First-principles data

crystal; symmetry; case; functional; remark; result
c(4×4)β reconstruction of clean AlAs(001); -; reaction GaCH3(g) → GaCH3* (adsorption of a growth species), slab area 1.28 nm² per cell; r²SCAN+rVV10; a bond of the slab itself opens; change in the cell's outward dipole (with the molecule adsorbed, from the slab before adsorption) 0.03 e Å
adsorbate-free Pd(111); -; "O atom (in CO; bonded to C) of reacted Mo(CO)6 (split into C5MoO5 (on Pd) and CO (on Pd)), adsorbed at a surface density of 0.95 × 10¹⁴ per cm²"; r²SCAN+rVV10; other products may be lower; "O-C bond distance 1.17 angstrom; height z (z = 0 at the top heavy atom of the adsorbate-free surface) 2.6 angstrom"
Mg solute at the Σ13(510)[001] symmetric tilt grain boundary of fcc Al; -; substitutional solute on the Al site, 0.82 atoms nm⁻²; r²SCAN + Landauer transport; "this method missed its lab check on pure metals' clean boundaries; may not be converged"; "solute-induced increase in specific grain boundary resistance 0.007 fΩ m²; RA 0.305 fΩ m²; average electron reflection coefficient 30.8 %; Landauer conductance per unit cross-sectional area 1.008 ×10¹⁵ S/m²"
nitrided SiO2 on Si(001); -; "Si dangling bond (backed by three Si) with added Cl (charge 0; 0.4 Å into the Si from the interface; nearest its centre are Cl at 1.0 Å, Si at 1.0 Å and Si at 2.8 Å) in a stack"; PBEsol on HSE06 geometries; "atoms' shifts narrowly missed their lab check; one small model of the interface"; "initial-state contribution to the defect-induced Si 2p binding-energy shift ΔEB, averaged over 2 atoms at a distance of 4.2 Å from the defect center 0.00 eV; initial-state Si 2p binding energy shift due to the defect, for a single atom 4.3 Å from the defect centre -0.01 eV; initial-state Si 2p binding energy shift due to the defect, for a single atom 4.5 Å from the defect centre 0.09 eV; initial-state Si 2p binding energy shift due to the defect, for a single atom 4.6 Å from the defect centre 0.01 eV; initial-state O 1s binding energy shift due to the defect, for a single atom 4.7 Å from the defect centre -0.02 eV"
an O vacancy near the interface of GeO2 on Ge(001) (model 2); -; 1.5 Å into the Ge from interface 1, total charge 0, reaction: Ge-Ge + H2O → Ge-OH + H-Ge; RPBE; "one path at one site in one model; the products have a lower arrangement; not checked against measurements"; relative energy of the final state (zero: separated neutral site and H2O gas molecule) 1.80 eV
hydroxylated monoclinic ZrO2(-111), with 4.5 bridging OH per nm²; -; N atom (bonded to C and N, and to Zr of the surface) of intact adsorbed 1,2,4-triazole, coverage 0.75 per nm²; PBEsol ΔSCF on r²SCAN+rVV10 geometries; not checked against measurements; core-level N 1s binding-energy shift (relative to N bonded to C and N in gaseous triazole) -0.75 eV
a single Sb adatom at a close-packed step of W(110); -; -; DFT (PBEsol); the same calculation in r2SCAN+rVV10 missed its lab check on barriers; "terrace migration energy for hopping, upper terrace 0.679 eV; activation energy for adatom hopping along the foot of the step 0.509 eV; Ea for step descent by hopping (initial state at the upper step edge) 0.822 eV; EES (hopping), descent saddle relative to terrace saddle 0.414 eV; Eex for descent of the step (from the upper edge) 1.647 eV; saddle-point energy for step descent by exchange relative to the terrace-diffusion saddle point 1.238 eV"
amorphous In-Ga-Zn-O (In:Ga:Zn = 2:1:2); -; Ga atom (bonded to 5 O at 1.90 to 2.04 Å), quenched sample no. 7, free of defects; LAK on r²SCAN geometries; "such values missed their lab check; a learned potential made the glass"; NQCC C_Q for Ga-71 16.7 MHz
reaction Rh(acac)(cod)* + O* → Rh(cod)* + CH3C(O)2CHC(CH3)O* on Rh(211) precovered with 7.9 O per nm²; -; 1.78 nm² cell, acac: acetylacetonate, cod: 1,5-cyclooctadiene; harmonic transition-state theory on RPBE//rev-vdW-DF2; "the surface itself rearranges; the layer rearranges into a higher form than its reference, and a lower one may exist; only an estimate, as no saddle converged; may be too fast, as any rise to the separated fragments isn't counted"; "log10 of the forward rate coefficient in s⁻¹ per surface site at 200 °C, for unit coverages of the reactants -17.3; log10 of the forward rate coefficient in s⁻¹ per surface site at 300 °C, for unit coverages of the reactants -12.0; log10 of the forward rate coefficient in s⁻¹ per surface site at 400 °C, for unit coverages of the reactants -8.3"
cubic Mo3Al; #223; Si diffusion via vacancies, from substitutional Si on the Mo sublattice plus an Mo vacancy, the most stable pair having Si on an Al site; r2SCAN meta-GGA; -; "QTAIM (Bader) net atomic charge of Si at the saddle point -0.67 e; m_Si at the TS 0 μB; defect relaxation volume in the saddle-point configuration -3.4 Å3; minimum Si-Mo distance at the transition state 2.44 angstrom; minimum Si-Al distance at the transition state 3.16 angstrom"
H interstitial near the 4H-SiC(11-20)/nitrided SiO2 interface; -; 6.8 Å into the 4H-SiC from interface 2, bonded to 1 C at charge +1, bonded to 4 Si at charge -1, Fermi level at the VBM of 4H-SiC, against H2 molecules; HISS; "one site in one model; its depth differs with its charge; not checked against measurements"; formation energy (q = -1) 4.68 eV
amorphous In-Ga-Zn oxide (In:Ga:Zn = 2:3:1); -; "O atom (bonded to 1 In, 1 Ga and 1 Zn; 2.56 Å from the defect) at interstitial H (charge +1; as a hydroxyl; nearest metals Zn at 2.5 Å, Ga at 2.6 Å, In at 2.6 Å, In at 2.7 Å and In at 2.7 Å)"; LAK on r²SCAN geometries; "such values missed their lab check; a learned potential made the glass"; ¹⁷O quadrupolar coupling constant C_Q 4.74 MHz
GeS2 glass; -; one Cl2 molecule; r²SCAN on r²SCAN+rVV10 geometries; "not checked against measurements; a learned potential made the glass; for the intact gas, which may also react with the glass; in some cells the gas reacts beyond the saddle, or the barrier is only a lower bound for its path, or one of the path's saddles is unconfirmed, so the barrier may be too low"; "median permeation barrier over 5 cells (highest point on the lowest-barrier path through the glass, relative to the free gas) 1.04 eV; energy barrier for diffusion along the easiest path through the glass (highest point minus lowest-energy site, median of 5 supercells) 1.29 eV"
monoclinic gallium(III) oxide; -; Be(Ga)-Si(Ga) complex, lowest-energy configuration for each charge state; r2SCAN meta-GGA; not checked against measurements; "V_rel (q = 0) -12.4 Å3; rate of change of formation energy with (001) in-plane biaxial tensile strain at charge 0 168 meV/%; strain derivative of the defect formation energy under uniaxial tension along [100], charge state 0 12 meV/%"
2-electron reduction of aqueous [PtCl(OH)4(H2O)]⁻ to [PtCl(OH)2(H2O)]⁻ with uptake of 2 H⁺ and loss of 2 H2O; -; -; LC-ωPBE-D3(BJ)/SMD//B3LYP-D4 with no outer waters; "the same calculation in ωB97M-V/SMD missed its lab check; the method's mean absolute error on like measurements is 0.44 V"; standard potential E° vs. SHE 1.05 V
lone vanadium adatom on monolayer WSe2; -; -; HSE06+D3(BJ)//r²SCAN+rVV10; the same calculation in r2SCAN+rVV10 missed its lab check on metal adatoms; adsorption energy relative to the free atom (negative = bound) -1.372 eV
hydroxylated wurtzite ZnO(0001) (5.6 bridging OH/nm²); -; "surface Zn atom (bonded to 3 O, and to Zn of the adsorbate; 1.4 Å below the adsorbate-free surface's top heavy atom) beside intact adsorbed ZnEt2, adsorbed at a surface density of 0.92 × 10¹⁴ per cm²"; r²SCAN ΔSCF on r²SCAN+rVV10 geometries; "its lab check passed, but had no case like this; the slab has an unscreened polarization field; the slab's own field lowers the top's lines by roughly 0.2 eV against the substrate's; at best metastable, as a reacted form is lower; a bond of the surface opens"; "EB(Zn 2p3/2) − EB(substrate Zn 2p3/2) 0.56 eV; initial-state component of the Zn 2p3/2 binding energy shift with respect to the substrate line 0.68 eV"
sinoite (disilicon dinitride oxide); -; Al(Si)-N(O) complex, lowest-energy configuration for each charge state; HSE06 hybrid DFT; "the pair may not be bound; the supercell may bias an open shell's anisotropy; not checked against measurements"; "∂E^f/∂ε_biax, (001) plane, tensile ε > 0, q = -1, EF = VBM -189 meV/%; strain derivative of the defect formation energy under uniaxial tension along [100], charge state -1, Fermi level at the VBM -91 meV/%"
diamond cubic silicon; -; S(Si)-O(i) complex, M_tot = 0 μ_B at q = +2, M_tot = 1 μ_B at q = +1; DD-r²SCAN + one-dimensional multiphonon theory with HSE06 coupling; such values missed their lab check badly, and real capture can be far faster; hole capture cross-section σp at 300 K via direct multiphonon emission, defect charge q = +1 before capture 1.2e-16 cm²
zinc-blende InP; F-43m; interstitial Al, charge +2, 1 unpaired electron, no free-carrier scattering, 1e20 defects/cm³, 300 K, relaxation-time approximation; HSE06 (partly with r²SCAN force constants) + T-matrix and Boltzmann transport; "the same calculation in r2SCAN missed its lab check on dopants that give free carriers; the defect's scattering is probably a little low; leaves out scattering by the defect's spin or reorientation"; "ν at 50% cumulative κL 1.2 THz; phonon MFP Λ at κ_cum/κL = 50% 780 nm"
hexagonal gallium(III) nitride; -; Be(Ga)-V(N) complex, charge +1, spin 1/2, about C3v symmetry, nucleus: Be with 3 N at 1.71 Å, part of the defect, 3.71 Å from the atom with the most spin; DD-PBE0 on HSE06 geometries; this charge is never the stable one; "A_iso(⁹Be) 0.26 MHz; ⁹Be anisotropic hyperfine parameter b (A∥ = a + 2b) -0.30 MHz; quadrupole interaction constant eQV_zz/h for ⁹Be 2.13 MHz; Voronoi spin population of the atom 0.033 electrons"
cubic TiN (titanium mononitride); #225; Be diffusion via vacancies, replacing titanium, with a titanium-site vacancy as its partner; PBEsol on r²SCAN geometries; not checked against measurements; solute–vacancy binding energy (positive = attractive) 0.09 eV
porous low-k organosilicate glass (SiCOH) with two methyl groups per three Si atoms (simulated as Si27C18O45H54); -; reaction Si-O + H2S → Si-SH + H-O of one molecule with one Si-O bond, at the TS for a typical Si–O bond with length 1.63 Å and Si–O–Si angle 143°, attacked Si having 3 O and 1 C neighbors, leaving O having 2 Si; r²SCAN+rVV10; the glass is a bond-switching model; "attacked-Si Bader charge 2.99 e; net Bader charge on the departing O -1.51 e; Bader charge of the molecule-derived S -0.56 e; Bader effective charge of the H atom that undergoes transfer 0.64 e"
hydroxylated α-Al2O3(0001), with 15.3 bridging OH per nm²; -; "I atom (bonded to In; accepting 2 H bonds from O; one of 3 alike) of intact adsorbed InI3, coverage 0.73 per nm²"; PBEsol ΔSCF on r²SCAN+rVV10 geometries; its lab check passed, but had no case like this; BE(I 3d5/2) relative to E_vac of the surface prior to adsorption (single-line experimental calibration) 623.34 eV